Calculated properties

Formula  Space group  System  Method  Result
Co2NiSrO6  Cmcm  (100) surface, treated as non-magnetic  r2SCAN+U  surface formation energy 1.8 J/m²
Al3CuMg2  P63/mmc  -  PBEsol  volumetric mass density 3.17 g/cm3; energy relative to competing phases 25 meV per atom; electronic density of states at the Fermi level N(EF) 0.35 per eV per atom
Zr5Ti4  P6/mmm  -  r2SCAN  compression modulus 95 GPa
SnTi2Ra3O9  P-3m1  -  HSE06  formation enthalpy -2.8 eV/atom
Bi2BeB2O7  P-421m  -  r2SCAN+rVV10  volumetric mass density 7.46 g/cm3; energy relative to competing phases 24 meV per atom; E_coh per atom 5.64 eV/atom
CsLaCd2Te2S2  R-3m  (10-11) surface  r2SCAN+rVV10  surface formation energy 0.4 J/m²
Ir2PtTeSe5  Pnma  -  r2SCAN  magnetization M 0.0 μ_B/atom
chalcopyrite copper aluminum diselenide  -  -  r2SCAN  magnetization M 0.0 μ_B/atom